First-principles data

* chlorinated α-Al2O3(0001) slab with a terminal Cl density of 5.1 nm⁻² and a bridging OH density of 5.1 nm⁻², Hf atom (in C9H24HfN3; bonded to 3 N, and to 2 Cl and O of the surface) of the adsorbed product of the step O-H* + Hf(NEtMe)4 → O-Hf(NEtMe)3* + HNEtMe, θ = 0.73 nm⁻²: r²SCAN+rVV10 (remark: the product may have lower forms) shortest bond length Hf-N 1.99 Å, longest bond length Hf-N 2.33 Å, bond length Hf-Cl (to the surface) 2.48 Å, bond length Hf-O (to the surface) 2.55 Å, height above the adsorbate-free surface's top heavy atom 0.0 Å
* pristine AlN(10-10), Hf atom (bonded to 3 N and H, and to 2 N of the surface) of adsorbed HfCp(NMe2)3 (with a ligand detached from its metal), θ = 0.59 nm⁻²: r²SCAN+rVV10 (remark: partly dissociated, with a bond stretched by over 18%; at best metastable, as a reacted form is lower) shortest bond length Hf-N 2.05 Å, longest bond length Hf-N 2.27 Å, bond length Hf-H 2.34 Å, shortest bond length Hf-N (to the surface) 2.18 Å, longest bond length Hf-N (to the surface) 2.37 Å, height above the adsorbate-free surface's top heavy atom 1.8 Å
* α-cristobalite SiO2(101) with 4.9 Q³ silanols/nm², Hf atom (in C7H14HfN3; bonded to 3 N and 5 C, and to O of the surface) of the adsorbed product of the step O-Hf(C5H5)(NMe2)2* + N2H4 → O-Hf(C5H5)(NMe2)(NHNH2)* + HNMe2 (earlier: HfCp(NMe2)3 binds at O-H and loses NMe2 as HNMe2), θ = 0.61 nm⁻²: r²SCAN+rVV10 (remark: the product may have lower forms) shortest bond length Hf-N 2.07 Å, longest bond length Hf-N 2.31 Å, shortest bond length Hf-C 2.49 Å, longest bond length Hf-C 2.53 Å, bond length Hf-O (to the surface) 1.97 Å, height above the adsorbate-free surface's top heavy atom 1.5 Å